r2SCAN run on Zn2NiCu (P4/mmm) finished: volumetric mass density = 8.735 g/cc, ⟨dNN⟩ = 2.514 Å, lattice parameter a = 2.653 Å, unit-cell parameter c = 6.833 Å, Zn-site bond length averaged over the 14 nearest neighbours = 2.696 Å
r²SCAN+D3(BJ) run on trigonal ReMoSSe₃ (P3m1, no. 156) finished: volumetric mass density = 7.837 g/cc, ⟨dNN⟩ = 2.480 Å, lattice parameter a = 3.256 Å, unit-cell parameter c = 12.72 Å, Re-site bond length averaged over the 6 nearest neighbours = 2.510 Å
r2SCAN run on rhombohedral aluminum nitride (R3m, no. 160) finished: volumetric mass density = 3.271 g/cc, ⟨dNN⟩ = 1.889 Å, lattice parameter a = 3.094 Å, unit-cell parameter c = 37.65 Å, closest interatomic contact involving aluminum = 1.887 Å [observed: AlN (P63mc): density 3.3 g/cm³ (ceramic, 99% purity)]
r2SCAN run on MgZnSn (F-43m) finished: volumetric mass density = 5.340 g/cc, ⟨dNN⟩ = 2.761 Å, lattice parameter a = 6.376 Å, Zn-site bond length averaged over the 8 nearest neighbours = 2.761 Å
r2SCAN run on tetragonal Rh-Au compound Rh₅Au (P4/mmm, no. 123) finished: volumetric mass density = 13.72 g/cc, ⟨dNN⟩ = 2.668 Å, lattice parameter a = 2.717 Å, unit-cell parameter c = 11.67 Å, Rh-site bond length averaged over the 12 nearest neighbours = 2.713 Å
r2SCAN run on Ca2TeF2 (I4/mmm) finished: volumetric mass density = 4.165 g/cc, ⟨dNN⟩ = 2.553 Å, lattice parameter a = 3.963 Å, unit-cell parameter c = 12.48 Å, Ca-site bond length averaged over the 4 nearest neighbours = 2.351 Å
r2SCAN run on HfNbMo (Imma) finished: volumetric mass density = 10.81 g/cc, ⟨dNN⟩ = 2.845 Å, lattice parameter a = 5.349 Å, lattice parameter b = 5.527 Å, unit-cell parameter c = 7.635 Å, Hf-site bond length averaged over the 16 nearest neighbours = 3.216 Å
r2SCAN run on rhombohedral potassium rhenium chloride KReCl₆ (R3̄, no. 148) finished: volumetric mass density = 3.462 g/cc, ⟨dNN⟩ = 2.453 Å, lattice parameter a = 9.344 Å, unit-cell parameter c = 8.336 Å, K-site bond length averaged over the 12 nearest neighbours = 3.508 Å
r2SCAN run on trigonal barium lanthanum palladium arsenide BaLaPd₂As₂ (P3̄m1, no. 164) finished: volumetric mass density = 7.266 g/cc, ⟨dNN⟩ = 2.801 Å, lattice parameter a = 4.381 Å, unit-cell parameter c = 8.787 Å, Pd-site bond length averaged over the 3 nearest neighbours = 2.529 Å
r2SCAN run on tetragonal Zr-V-Au compound Zr₅VAu₂ (P4̄m2, no. 115) (remark: not the ground state) finished: volumetric mass density = 9.320 g/cc, ⟨dNN⟩ = 2.779 Å, lattice parameter a = 5.411 Å, unit-cell parameter c = 5.482 Å, average nearest-neighbor distance around V (CN = 14) = 3.147 Å, average nearest-neighbor distance around Zr (CN = 14) = 3.161 Å
r2SCAN run on monoclinic ScAlSe₂O₆F₂ (Pm, no. 6) finished: volumetric mass density = 3.852 g/cc, ⟨dNN⟩ = 1.776 Å, lattice parameter a = 3.925 Å, lattice parameter b = 6.398 Å, unit-cell parameter c = 6.247 Å, β (conventional cell) = 91.26 °
PBEsol run on monoclinic Ca-La-Pd-Zn compound CaLaPdZn₂ (C2, no. 5) finished: volumetric mass density = 6.370 g/cc, ⟨dNN⟩ = 2.753 Å, average nearest-neighbor distance around Ca (CN = 15) = 3.363 Å, average nearest-neighbor distance around La (CN = 15) = 3.365 Å
r2SCAN run on tetragonal KC₂S₂ (I4/mmm, no. 139) finished: volumetric mass density = 1.715 g/cc, ⟨dNN⟩ = 1.931 Å, lattice parameter a = 7.847 Å, unit-cell parameter c = 8.003 Å, K-site bond length averaged over the 4 nearest neighbours = 3.422 Å
PBEsol run on CuGe4S2Se3 (R3m) finished: volumetric mass density = 5.337 g/cc, ⟨dNN⟩ = 2.513 Å, lattice parameter a = 3.768 Å, Cu-site bond length averaged over the 3 nearest neighbours = 2.199 Å
r2SCAN run on monoclinic Sn₂Mn₂S₃Te (Pm, no. 6) finished: volumetric mass density = 4.464 g/cc, ⟨dNN⟩ = 2.495 Å, lattice parameter a = 6.508 Å, lattice parameter b = 4.187 Å, unit-cell parameter c = 7.812 Å, β (conventional cell) = 93.54 °
r2SCAN run on rhombohedral Ga₃Al₄P₆Bi (R3m, no. 160) finished: volumetric mass density = 3.877 g/cc, ⟨dNN⟩ = 2.385 Å, lattice parameter a = 3.938 Å, unit-cell parameter c = 68.11 Å, Bi-site bond length averaged over the 4 nearest neighbours = 2.636 Å
r2SCAN run on tetragonal Nb-Ni-Mg compound NbNi₂Mg (P4/mmm, no. 123) finished: volumetric mass density = 6.535 g/cc, ⟨dNN⟩ = 2.623 Å, lattice parameter a = 3.098 Å, unit-cell parameter c = 6.210 Å, Mg-site bond length averaged over the 14 nearest neighbours = 2.946 Å
r²SCAN+rVV10 run on trigonal SnWSe₂Te₂ (P3m1, no. 156) finished: volumetric mass density = 7.684 g/cc, ⟨dNN⟩ = 2.736 Å, lattice parameter a = 3.536 Å, unit-cell parameter c = 14.29 Å, Sn-site bond length averaged over the 6 nearest neighbours = 2.938 Å
r2SCAN run on cubic cobalt tin germanide Co₂Sn₃Ge (Pn3̄m, no. 224) finished: volumetric mass density = 8.297 g/cc, ⟨dNN⟩ = 2.609 Å, lattice parameter a = 6.026 Å, average nearest-neighbor distance around Sn (CN = 4) = 2.609 Å, average nearest-neighbor distance around Ge (CN = 4) = 2.609 Å
r2SCAN run on rhombohedral Be₂Zn₅S₄Se₃ (R3m, no. 160) finished: volumetric mass density = 4.341 g/cc, ⟨dNN⟩ = 2.272 Å, lattice parameter a = 3.790 Å, unit-cell parameter c = 65.49 Å, Be-site bond length averaged over the 4 nearest neighbours = 2.242 Å
r2SCAN run on rhombohedral titanium aluminum nitride Ti₂AlN (R3̄m, no. 166) finished: volumetric mass density = 4.307 g/cc, ⟨dNN⟩ = 2.269 Å, lattice parameter a = 2.974 Å, unit-cell parameter c = 20.65 Å, closest interatomic contact involving aluminum = 2.851 Å [observed: Ti2AlN (hexagonal H phase, P63/mmc): density 4.29 g/cm³ (calculated from lattice parameters)]
r2SCAN run on monoclinic zirconium scandium gallium phosphide Zr₆ScGa₂P₃ (C2/m, no. 12) finished: volumetric mass density = 5.606 g/cc, ⟨dNN⟩ = 2.628 Å, lattice parameter a = 6.178 Å, lattice parameter b = 10.67 Å, unit-cell parameter c = 7.682 Å, β (conventional cell) = 105.3 °
rVV10 run on monoclinic Ca₂Ge₄AsP₃ (Pm, no. 6) finished: volumetric mass density = 3.990 g/cc, ⟨dNN⟩ = 2.628 Å, lattice parameter a = 6.773 Å, lattice parameter b = 3.916 Å, unit-cell parameter c = 8.745 Å, β (conventional cell) = 104.9 °
r2SCAN run on Au6AgPd (Cmmm) finished: volumetric mass density = 16.93 g/cc, ⟨dNN⟩ = 2.876 Å, lattice parameter a = 5.776 Å, lattice parameter b = 8.214 Å, unit-cell parameter c = 5.774 Å, Pd-site bond length averaged over the 12 nearest neighbours = 2.890 Å
r2SCAN run on trigonal cesium indium scandium sulfide Cs₂InScS₄ (P3̄m1, no. 164) finished: volumetric mass density = 4.348 g/cc, ⟨dNN⟩ = 2.851 Å, lattice parameter a = 3.916 Å, unit-cell parameter c = 15.93 Å, Cs-site bond length averaged over the 6 nearest neighbours = 3.438 Å
PBEsol run on ScWO4 (Cmmm) finished: volumetric mass density = 7.049 g/cc, ⟨dNN⟩ = 1.969 Å, lattice parameter a = 6.653 Å, lattice parameter b = 6.946 Å, unit-cell parameter c = 2.985 Å, Sc-site bond length averaged over the 6 nearest neighbours = 2.079 Å
r2SCAN run on HfRhPdZn (I-4m2) finished: volumetric mass density = 12.17 g/cc, ⟨dNN⟩ = 2.743 Å, lattice parameter a = 4.152 Å, unit-cell parameter c = 7.173 Å, Pd-site bond length averaged over the 12 nearest neighbours = 2.808 Å
r2SCAN run on half-Heusler TaPtGa, +2% uniaxial strain parallel to [110] finished: volumetric mass density = 13.46 g/cc, ⟨dNN⟩ = 2.603 Å, shortest Pt–X distance (X in the first shell) = 2.603 Å, longest Pt bond length in the first coordination shell = 2.625 Å, average transverse strain = -0.591 %
r2SCAN run on monoclinic In₂Al₃As₄Sb (Cm, no. 8) finished: volumetric mass density = 4.649 g/cc, ⟨dNN⟩ = 2.513 Å, lattice parameter a = 13.85 Å, lattice parameter b = 4.205 Å, unit-cell parameter c = 10.28 Å, β (conventional cell) = 119.2 °
r2SCAN run on SrInAlSe4 (P4/nbm) finished: volumetric mass density = 4.463 g/cc, ⟨dNN⟩ = 2.563 Å, lattice parameter a = 7.853 Å, unit-cell parameter c = 6.580 Å, average nearest-neighbor distance around Se (CN = 2) = 2.508 Å
r²SCAN+rVV10 run on trigonal ZrTiS₂Se₂ (P3m1, no. 156) finished: volumetric mass density = 4.379 g/cc, ⟨dNN⟩ = 2.538 Å, lattice parameter a = 3.618 Å, unit-cell parameter c = 24.16 Å, Zr-site bond length averaged over the 6 nearest neighbours = 2.605 Å
r2SCAN run on tetragonal barium palladium aluminum silicide BaPdAlSi₂ (I4mm, no. 107) finished: volumetric mass density = 5.218 g/cc, ⟨dNN⟩ = 2.691 Å, lattice parameter a = 4.467 Å, unit-cell parameter c = 10.43 Å, Al-site bond length averaged over the 5 nearest neighbours = 2.668 Å